First-principles data

* O vacancy with added H and F near the interface of amorphous HfO$_2$ on amorphous InGaZnO$_4$, within non-crystalline HfO$_2$, 0.0 Å from interface no. 1: HISS (remark: one site in one model; includes a wider rearrangement of the stack; a lower structure may be missing; not checked against measurements) binding energy of H and F relative to the free atoms (positive = bound), charge +2 in initial and final configurations 7.48 eV, energy released on binding free H and F atoms, Fermi level at the valence band maximum of amorphous InGaZnO$_4$ 7.48 eV, binding energy relative to a free H atom and a free F atom (positive if bound), Fermi level at mid-gap of amorphous InGaZnO$_4$ 7.48 eV, H+F co-passivation binding energy relative to one free atom of each (positive if bound), E$_F$ = E$_{VBM}$ + E$_g$ of amorphous InGaZnO$_4$ 7.48 eV
* N vacancy with added H and F near the interface of Al2O3 on GaN(0001), 1.5 Å inside GaN from interface 1, Al$_2$O$_3$/GaN on the (0001) Ga face: HISS (remark: one site in one model; not checked against measurements) binding energy of H and F relative to the free atoms (positive = bound), charge 0 in initial and final configurations 6.41 eV, binding energy of H and F relative to the free atoms (positive = bound), charge -1 in initial and final configurations 6.96 eV, binding energy of H and F relative to the free atoms (positive = bound), charge -2 in initial and final configurations 7.42 eV, binding energy (positive if bound) relative to a free H atom and a free F atom (Fermi level at the CBM of GaN) 6.96 eV
* regular Si-Si bond with added H and F near the interface of nitrided SiO2 on Si(001), at a depth of 1.2 Å in the Si from interface 1: r2SCAN (remark: one site in one model; not checked against measurements) binding energy of H and F relative to the free atoms (positive = bound), charge 0 in initial and final configurations 7.15 eV, binding energy (positive if bound) relative to a free H atom and a free F atom (Fermi level at the VBM of Si) 7.15 eV, binding energy (positive if bound) relative to a free H atom and a free F atom (Fermi level at mid-gap of Si) 7.15 eV, binding energy (positive if bound) relative to a free H atom and a free F atom (Fermi level at the CBM of Si) 7.15 eV
* a regular Si-Si bond with added H and F near the interface of SiO2 on Si0.75Ge0.25(001) strained to Si, 1.6 Å into the Si0.75Ge0.25 from interface 1: HISS (remark: one site in one model; not checked against measurements) binding energy of H and F relative to the free atoms (positive = bound), charge +1 in initial and final configurations 7.57 eV